1. SrPdTe [P63/mmc]: r2SCAN+rVV10 pressure derivative of the band gap 38.4 meV/GPa, computed dE_g/d ln V -2.19 eV, computed change in the smallest direct energy gap per unit volumetric strain -2.19 eV, K 57.0 GPa
2. BaVSbO6 [P-31c]: r²SCAN pressure derivative of the band gap -2.8 meV/GPa, computed dE_g/d ln V 0.24 eV, computed change in the smallest direct energy gap per unit volumetric strain 0.24 eV, K 88.4 GPa
3. Rb2BaPt2(CN)8 [P4/mmm]: r²SCAN pressure derivative of the band gap -339 meV/GPa, computed dE_g/d ln V 6.66 eV, computed change in the smallest direct energy gap per unit volumetric strain 6.68 eV, K 19.7 GPa
4. Ca6AsP2I3 [C2/m]: r2SCAN+rVV10 pressure derivative of the band gap -77.0 meV/GPa, computed dE_g/d ln V 2.85 eV, computed change in the smallest direct energy gap per unit volumetric strain 2.36 eV, K 37.0 GPa
5. Y2GeBr2 [R-3m]: r2SCAN+rVV10 pressure derivative of the band gap -65.0 meV/GPa, computed dE_g/d ln V 1.67 eV, computed change in the smallest direct energy gap per unit volumetric strain 1.05 eV, K 25.8 GPa
6. K3TcO2(CN)4 [P-1]: r²SCAN pressure derivative of the band gap -17.1 meV/GPa, computed dE_g/d ln V 0.33 eV, computed change in the smallest direct energy gap per unit volumetric strain 0.33 eV, K 19.3 GPa
7. Y3Ag4AsS8 [R-3m]: r²SCAN pressure derivative of the band gap -29.1 meV/GPa, computed dE_g/d ln V 2.02 eV, K 69.3 GPa
8. LaZnSbO [P4/nmm]: r²SCAN pressure derivative of the band gap -11.8 meV/GPa, computed dE_g/d ln V 0.76 eV, computed change in the smallest direct energy gap per unit volumetric strain 0.76 eV, K 64.0 GPa
9. SrPdRhO6 [P312]: r²SCAN pressure derivative of the band gap 0.9 meV/GPa, computed dE_g/d ln V -0.09 eV, computed change in the smallest direct energy gap per unit volumetric strain -0.09 eV, fractional change in magnetic moment per fractional change in volume 0.18, K 94.2 GPa
10. CaAgSF [P4/nmm]: r²SCAN pressure derivative of the band gap 34.4 meV/GPa, computed dE_g/d ln V -2.46 eV, computed change in the smallest direct energy gap per unit volumetric strain -2.46 eV, K 71.6 GPa
11. LiErW2O8 [P2/c]: r²SCAN (remark: 4f levels left out) pressure derivative of the band gap -1.5 meV/GPa, computed dE_g/d ln V 0.13 eV, computed change in the smallest direct energy gap per unit volumetric strain -0.28 eV, K 89.1 GPa
12. RbHIF7 [P-1]: r²SCAN pressure derivative of the band gap -21.8 meV/GPa, computed dE_g/d ln V 0.37 eV, computed change in the smallest direct energy gap per unit volumetric strain 0.25 eV, K 16.9 GPa
13. CoHC5O4 [C2/m]: r²SCAN pressure derivative of the band gap -74.8 meV/GPa, computed dE_g/d ln V 4.09 eV, computed change in the smallest direct energy gap per unit volumetric strain 4.09 eV, fractional change in magnetic moment per fractional change in volume -0.02, K 54.7 GPa
14. RbCrP2Se3S4 [C2]: r2SCAN+rVV10 pressure derivative of the band gap -20.9 meV/GPa, computed dE_g/d ln V 0.44 eV, computed change in the smallest direct energy gap per unit volumetric strain 0.48 eV, fractional change in magnetic moment per fractional change in volume 0.10, K 20.9 GPa
15. Zn2In2O5 [R3m]: r²SCAN pressure derivative of the band gap 19.2 meV/GPa, computed dE_g/d ln V -2.94 eV, computed change in the smallest direct energy gap per unit volumetric strain -2.94 eV, K 153 GPa
16. Ba2Sr(PO4)2 [R-3m]: r²SCAN pressure derivative of the band gap 48.0 meV/GPa, computed dE_g/d ln V -4.00 eV, computed change in the smallest direct energy gap per unit volumetric strain -4.14 eV, K 83.3 GPa
17. CaCl2·2H2O [Pbcn]: r2SCAN+rVV10 pressure derivative of the band gap 87.5 meV/GPa, computed dE_g/d ln V -1.50 eV, computed change in the smallest direct energy gap per unit volumetric strain -1.50 eV, K 17.2 GPa
18. KLaTe2 [R-3m]: r2SCAN+rVV10 pressure derivative of the band gap -71.6 meV/GPa, computed dE_g/d ln V 2.02 eV, computed change in the smallest direct energy gap per unit volumetric strain 1.86 eV, K 28.2 GPa
19. half-Heusler LaPdBi: r2SCAN+rVV10 pressure derivative of the band gap 2.0 meV/GPa, computed dE_g/d ln V -0.16 eV, computed change in the smallest direct energy gap per unit volumetric strain -5.96 eV, K 79.9 GPa
20. Ag6ClF7 [R3]: r²SCAN pressure derivative of the band gap -17.8 meV/GPa, computed dE_g/d ln V 0.98 eV, computed change in the smallest direct energy gap per unit volumetric strain 1.14 eV, K 55.4 GPa
21. Y4MgV3O12 [P-1]: r2SCAN+U pressure derivative of the band gap -15.8 meV/GPa, computed dE_g/d ln V 2.92 eV, computed change in the smallest direct energy gap per unit volumetric strain 3.13 eV, fractional change in magnetic moment per fractional change in volume 0.30, K 185 GPa
22. BaMo3O10 [P21/c]: r²SCAN pressure derivative of the band gap -5.9 meV/GPa, computed dE_g/d ln V 0.25 eV, computed change in the smallest direct energy gap per unit volumetric strain -0.21 eV, K 42.7 GPa
23. Ca2FeIrO6 [P21/c]: r2SCAN+U pressure derivative of the band gap -5.0 meV/GPa, computed dE_g/d ln V 0.87 eV, computed change in the smallest direct energy gap per unit volumetric strain 1.06 eV, fractional change in magnetic moment per fractional change in volume 0.22, K 176 GPa
24. Ni6OF11 [Amm2]: r2SCAN+U pressure derivative of the band gap -32.1 meV/GPa, computed dE_g/d ln V 3.95 eV, fractional change in magnetic moment per fractional change in volume 0.05, K 123 GPa